Simulation summary

r²SCAN gives a Ga atom (bonded to 4 O; to 5 O without the defect; 2.38 Å from the defect) at an O vacancy (charge 0; the missing O was bonded to 1 In, 1 Ga and 2 Zn; nearest metals Zn at 1.6 Å, Zn at 1.7 Å, In at 2.2 Å, Ga at 2.4 Å and Zn at 2.8 Å) in amorphous oxide with a metal composition of In:Ga:Zn = 1:3:6 (remark: such values missed their lab check; a learned potential made the glass) a quadrupole interaction constant C_Q of the ⁷¹Ga nucleus of 33.0 MHz and an asymmetry parameter η of the electric field gradient tensor of 0.14.